DFT results

Formula & Space group & Theory & Result \\
\hline
Pd$_{3}$NiSb$_{2}$ & Ibam & DFT (r2SCAN) & ρλ along the worst axis 14.5 ×10⁻¹⁶ Ω m² \\
Au$_{5}$Pd$_{6}$Sc & Immm & DFT (r2SCAN) & ρλ along the worst axis 22.6 ×10⁻¹⁶ Ω m² \\
Au$_{2}$V$_{3}$Ti$_{3}$ & R32 & DFT (r2SCAN) & ρλ along the worst axis 80.9 ×10⁻¹⁶ Ω m² \\
Ca4Cu2Au5 & P2/m & DFT (r2SCAN) & ρλ along the worst axis 21.3 ×10⁻¹⁶ Ω m² \\
Cd$_{2}$Pd$_{3}$Na$_{3}$ & P$\bar{6}$2m & DFT (r2SCAN) & ρλ along the worst axis 25.4 ×10⁻¹⁶ Ω m² \\
WFe6Al5 & Cmmm & DFT (r2SCAN) & ρλ along the worst axis 36.5 ×10⁻¹⁶ Ω m² \\
Zn$_{3}$CuRh$_{2}$Hf$_{3}$ & P$\bar{6}$2m & DFT (r2SCAN) & ρλ along the worst axis 27.7 ×10⁻¹⁶ Ω m² \\
ZnRuY$_{3}$ & Fmmm & DFT (r2SCAN) & ρλ along the worst axis 23.2 ×10⁻¹⁶ Ω m² \\
In$_{3}$TlEu$_{2}$ & P3m1 & DFT (r2SCAN) & ρλ along the worst axis 133 ×10⁻¹⁶ Ω m²; transport spin polarization P$_{t}$ 33 % \\
AuSc$_{4}$C$_{2}$As & P$\bar{6}$m2 & DFT (r2SCAN) & ρλ along the worst axis 269 ×10⁻¹⁶ Ω m²; transport spin polarization P$_{t}$ -6 % \\
Y6Ag2S & P21/c & DFT (r2SCAN) & ρλ along the worst axis 57.9 ×10⁻¹⁶ Ω m²; transport spin polarization P$_{t}$ -29 % \\
IrNi$_{2}$Se$_{6}$ & C2/m & r²SCAN+rVV10 & ρλ along the worst axis 44.5 ×10⁻¹⁶ Ω m² \\
Be$_{3}$Ni$_{4}$Si & R$\bar{3}$m & DFT (r2SCAN) & ρλ along the worst axis 8.43 ×10⁻¹⁶ Ω m² \\
Sn$_{2}$Cu$_{2}$HfY & P$\bar{3}$m1 & DFT (r2SCAN) & ρλ along the worst axis 62.1 ×10⁻¹⁶ Ω m² \\
Zn$_{2}$PtSr & Cmcm & DFT (r2SCAN) & ρλ along the worst axis 32.0 ×10⁻¹⁶ Ω m² \\
ordered Ti$_{3}$In$_{0.5}$Ga$_{0.5}$ & P$\bar{6}$m2 & DFT (r2SCAN) & ρλ along the worst axis 40.5 ×10⁻¹⁶ Ω m²; transport spin polarization P$_{t}$ 6 % \\